Simulation summary

Task: estimate the DFT-LDA result for brizziite (NaSbO3).
Answer: computed lowest direct bandgap 3.007 eV
When it is measured, the band gap is 3.6 eV (ilmenite).

Q: What does DFT-LDA give for a sheet of BiTeI in P3m1 (2 layers) (remark: doubtful)?
A: The EA is 4.1 eV.

Task: estimate the GGA-PBE result for Ga2AlAs2Sb in Imm2, #44 (remark: doubtful: the gap is so narrow that the bands may be inverted).
Answer: conduction-band effective mass 0.02 m_0

Q: What does HSE06@PBE give for the (100) facet of BaZnAsF in P4/nmm, #129 (slab thickness = 4.2 Å)?
A: The ionization energy is 4.4 eV.

Task: estimate the GGA-PBEsol result for HfNb2WO8 (hafnium niobium tungsten oxide) in Pmmm, #47.
Answer: calculated density 7.965 g/cm^3, nearest-neighbor distance averaged over all atoms 2.013 Å, cell parameter a 2.939 Å, b-axis lattice constant 6.876 Å, lattice parameter c 6.976 Å and average nearest-neighbor distance around Nb (CN = 6) 2.063 Å

Task: estimate the PBE+D3(BJ) result for ZrSeTe in R3m, #160.
Answer: E_f -1.0 eV atom⁻¹

Q: What does DFT-LDA give for the (10-10) facet of hcp Ru in P63/mmc, #194 (slab thickness = 11.6 Å)?
A: The nearest-neighbor distance averaged over all atoms is 2.597 Å, the slab thickness between the outermost nuclei is 9.840 Å and the smallest interatomic separation is 2.583 Å.

Q: What does r²SCAN give for the (110) facet of Ta in Im-3m, #229 (slab thickness = 4.7 Å)?
A: The work function φ is 4.7 eV.
In the lab, it shows a work function of 4.8 eV (single crystal, (110) face, linear temperature fit extrapolated to 0 K, thermionic emission).

Task: estimate the GGA-PBEsol result for the Ta-In-Pb compound Ta6InPb in Pm-3, #200 (remark: doubtful).
Answer: DOS within ~0.4 eV of EF 1.100 states/eV per atom

Q: What does GGA-PBEsol give for the (111) facet of bcc Fe (slab thickness = 8.9 Å) (remark: doubtful)?
A: The DOS within ~0.2 eV of EF is 1.193 states/eV per atom.

Task: estimate the optB88-vdW result for a neutral O vacancy (next to 2 Fe and 1 Sb) in FeSbO4 in Cmmm, #65 (24-atom simulation cell, with respect to the elemental phases) (remark: doubtful: it includes the strain energy of another functional's geometry).
Answer: ΔEf 2.1 eV

Q: What does GGA-PBEsol give for ZrSnH3 (zirconium tin hydride) in Cmcm, #63?
A: The DOS within ~0.4 eV of EF is 0.198 states/eV per atom.

Q: What does GGA-PBEsol give for the (010) facet of Hf3O8 (hafnium oxide) in Cmmm, #65 (slab thickness = 11.2 Å)?
A: The DOS within ~0.2 eV of EF is 1.203 states/eV per atom.

Q: What does PBE+D3(BJ) give for neutral antisite Se on the Si sublattice in SiSe2 in Ibam, #72 (36-atom host supercell)?
A: The avg. 1NN radial relaxation around the defect (+ outward, − inward) is 0.219 Å and the maximum displacement of a host atom from its unrelaxed position is 0.395 Å.

Q: What does r2SCAN+rVV10 give for a vanadium dopant on a Mo site in NbMoS2Se2 in P-6m2, #187 (substituted fraction x = 1/4) (remark: doubtful: the cells may differ in a second way, such as a distortion that only some of them made, so their differences needn't come from the stated change)?
A: The DOS within ~0.4 eV of EF is 0.535 states/eV per atom.

Task: estimate the revPBE result for a neutral Ge vacancy (site 2 of 4) in Ge5Si in P21, #4 (Ge-rich limit, 24-atom supercell) (remark: doubtful).
Answer: ΔEf 2.5 eV

Task: estimate the GGA-PBE result for the (010) surface of AgCuSnSe3 in Cm (6.2 Å film) (remark: doubtful: it includes the strain energy of another functional's geometry).
Answer: γ_surf 0.3 J/m2

Task: estimate the GGA-PBEsol result for the (010) facet of In2Al2N3P in Cm, #8 (slab thickness = 8.8 Å).
Answer: γ_surf 1.0 J/m2

Task: estimate the HSEsol result for a freestanding sheet of Al5GaSe3S3 (remark: doubtful: it includes the strain energy of another functional's geometry).
Answer: alloy formation energy referenced to the corresponding Ga2SeS and Al2SeS sheets 3.935 meV per atom

Task: estimate the PBE+D3(BJ) result for a sheet of Pt2SSe3 in P2/m (1 layer).
Answer: E_f -0.3 eV atom⁻¹

Q: What does HSE give for the (11-20) facet of ordered Sc0.5Ga0.5N in P3m1, #156 (slab thickness = 6.7 Å)?
A: The computed band gap Eg is 3.1 eV.

Q: What does PET-MAD-S 1.6 (machine-learned potential) give for the (11-20) facet of PtSTe in P3m1, #156 (slab thickness = 3.8 Å)?
A: The γ_surf is 0.5 J/m2.

Task: estimate the r2SCAN+D3(BJ) result for TaWS2Te2 in Cm, #8.
Answer: DOS within ~0.2 eV of EF 0.565 states/eV per atom

Task: estimate the MACE-MPA-0 (machine-learned potential) result for the (010) surface of TiMoPt2Ni2 in Cm (5.5 Å film).
Answer: γ_surf 2.1 J/m2